Calculated properties

DFT-r2SCAN predicts that MgCu₄P₃ in P4/mmm has a ⟨q_Bader⟩(Mg) of 1.69 e, a ⟨q_Bader⟩(Cu) of 0.24 e and a ⟨q_Bader⟩(P) of -0.88 e.
DFT-r2SCAN gives RbPaWO₆ in Imma a ⟨q_Bader⟩(Rb) of 0.93 e, a ⟨q_Bader⟩(Pa) of 3.02 e, a ⟨q_Bader⟩(W) of 3.21 e and a ⟨q_Bader⟩(O) of -1.19 e.
r²SCAN+rVV10 gives ordered Cs₀.₁₂₅Rb₀.₃₇₅K₀.₅I in R3̄m a ⟨q_Bader⟩(Cs) of 0.80 e, a ⟨q_Bader⟩(Rb) of 0.82 e, a ⟨q_Bader⟩(K) of 0.83 e and a ⟨q_Bader⟩(I) of -0.82 e.
DFT-r2SCAN gives Ti2VZnC in P4/mmm a ⟨q_Bader⟩(Ti) of 1.37 e, a ⟨q_Bader⟩(V) of 0.88 e, a ⟨q_Bader⟩(Zn) of -1.30 e and a ⟨q_Bader⟩(C) of -2.30 e.
DFT-r2SCAN predicts that Pd₈Ge₂S in C2/m has a ⟨q_Bader⟩(Pd) of -0.08 e, a ⟨q_Bader⟩(Ge) of 0.54 e and a ⟨q_Bader⟩(S) of -0.41 e.
DFT-r2SCAN predicts that BaMg₁₁Au in C2/m has a ⟨q_Bader⟩(Ba) of 1.00 e and a ⟨q_Bader⟩(Au) of -4.65 e.
r²SCAN+rVV10 gives CsCuUS4 in P21/m a ⟨q_Bader⟩(Cs) of 0.81 e, a ⟨q_Bader⟩(Cu) of 0.52 e, a ⟨q_Bader⟩(U) of 2.14 e and a ⟨q_Bader⟩(S) of -0.87 e.
r²SCAN+rVV10 gives C₂H₇AsO₂ in C2/c a ⟨q_Bader⟩(C) of -0.45 e, a ⟨q_Bader⟩(H) of 0.17 e, a ⟨q_Bader⟩(As) of 2.16 e and a ⟨q_Bader⟩(O) of -1.24 e.
DFT-r2SCAN gives Ho5In3 in I4/mcm a ⟨q_Bader⟩(Ho) of 1.18 e and a ⟨q_Bader⟩(In) of -1.97 e.
DFT-r2SCAN predicts that Ba₂Nb₂O₇ in Cmc2₁ has a ⟨q_Bader⟩(Ba) of 1.62 e, a ⟨q_Bader⟩(Nb) of 2.79 e and a ⟨q_Bader⟩(O) of -1.26 e.
r²SCAN+rVV10 gives C₁₄H₁₂O₂Se in C2/c a ⟨q_Bader⟩(C) of 0.02 e, a ⟨q_Bader⟩(H) of 0.06 e, a ⟨q_Bader⟩(O) of -1.11 e and a ⟨q_Bader⟩(Se) of 1.23 e.
r²SCAN+U gives Sr₄Mn₃O₁₀ in Cmce a ⟨q_Bader⟩(Sr) of 1.64 e, a ⟨q_Bader⟩(Mn) of 1.95 e and a ⟨q_Bader⟩(O) of -1.24 e.
DFT-r2SCAN gives Hf₆RuZn in I4/mmm a ⟨q_Bader⟩(Hf) of 0.52 e, a ⟨q_Bader⟩(Ru) of -1.97 e and a ⟨q_Bader⟩(Zn) of -0.94 e.
DFT-r2SCAN gives SrCa₄Ag in P2₁/m a ⟨q_Bader⟩(Sr) of 0.87 e, a ⟨q_Bader⟩(Ca) of 0.65 e and a ⟨q_Bader⟩(Ag) of -3.46 e.
r²SCAN+rVV10 gives C4H3BF2LiNO4 in Pnma a ⟨q_Bader⟩(F) of -0.86 e.
DFT-r2SCAN predicts that LaY2In6 in P6/mmm has a ⟨q_Bader⟩(La) of 1.16 e, a ⟨q_Bader⟩(Y) of 1.42 e and a ⟨q_Bader⟩(In) of -0.67 e.
DFT-r2SCAN gives BaPd(NO₂)₄·H₂O in P2₁/c a ⟨q_Bader⟩(Ba) of 1.72 e, a ⟨q_Bader⟩(Pd) of 0.85 e, a ⟨q_Bader⟩(N) of 0.49 e, a ⟨q_Bader⟩(H) of 0.62 e and a ⟨q_Bader⟩(O) of -0.64 e.
DFT-r2SCAN gives Sc₆Ni₅ in Immm a ⟨q_Bader⟩(Sc) of 1.42 e and a ⟨q_Bader⟩(Ni) of -1.71 e.
DFT-r2SCAN gives Sr₄Pt₂Ag in Cm a ⟨q_Bader⟩(Sr) of 1.23 e, a ⟨q_Bader⟩(Pt) of -1.82 e and a ⟨q_Bader⟩(Ag) of -1.29 e.
DFT-r2SCAN predicts that Sr₂AgAu₃As₄ in P4̄m2 has a ⟨q_Bader⟩(Sr) of 1.49 e, a ⟨q_Bader⟩(Ag) of 0.03 e, a ⟨q_Bader⟩(Au) of -0.56 e and a ⟨q_Bader⟩(As) of -0.34 e.
DFT-r2SCAN predicts that YbMgF₄ in C2/c has a ⟨q_Bader⟩(Yb) of 1.72 e, a ⟨q_Bader⟩(Mg) of 1.79 e and a ⟨q_Bader⟩(F) of -0.88 e.
DFT-r2SCAN predicts that La₂Pt₃ZnSi₄ in P4̄m2 has a ⟨q_Bader⟩(La) of 1.60 e, a ⟨q_Bader⟩(Pt) of -1.76 e, a ⟨q_Bader⟩(Zn) of 0.13 e and a ⟨q_Bader⟩(Si) of 0.49 e.
r²SCAN+U+rVV10 predicts that Co₂RhCl₈ in C2/m has a ⟨q_Bader⟩(Co) of 1.26 e, a ⟨q_Bader⟩(Rh) of 1.13 e and a ⟨q_Bader⟩(Cl) of -0.46 e.
DFT-r2SCAN predicts that Sc3RuCu2 in Cmmm has a ⟨q_Bader⟩(Sc) of 1.49 e, a ⟨q_Bader⟩(Ru) of -1.89 e and a ⟨q_Bader⟩(Cu) of -1.30 e.